Computed values

Rh2LaP2(100) surface in I4/mmm, 8.3 Å thick | GGA-PBEsol | density of states within about 0.2 eV of the Fermi level 0.609 states/eV per atom
Sn4CuCo in P4/mmm | GGA-PBEsol | density of states within about 0.2 eV of the Fermi level 0.441 states/eV per atom | shear modulus (Hill average) 35.05 GPa | Young's modulus (Hill average) 92.96 GPa | elastic constant C11 132.6 GPa | elastic constant C12 80.34 GPa | elastic constant C13 58.63 GPa
Ti5Rh4Pt in P4/mmm, (110) surface, 8.2 Å film | r2SCAN+D3(BJ) | density of states within about 0.2 eV of the Fermi level 0.998 states/eV per atom
NiRuMo2, thin film exposing the (100) face, approximately 8 Å in thickness, {110}-oriented in the parent tetragonal frame, platinum in place of the outermost nickel | HSE | density of states within about 0.2 eV of the Fermi level 0.642 states/eV per atom